First-principles data

compound & case & method & remark & binding energy (positive if bound) relative to 2 separate atoms of interstitial H 6.8 Å into the 4H-SiC (Fermi level at the CBM of 4H-SiC) [eV] \\
\hline
Si vacancy with added 2 H near the interface of nitrided SiO2 on 4H-SiC(11-20) & depth 2.2 Å in 4H-SiC, interface 1 & r²SCAN & one site in one model; a nearby site is lower; a lower state of another sort isn't counted; not checked against measurements & 6.19 \\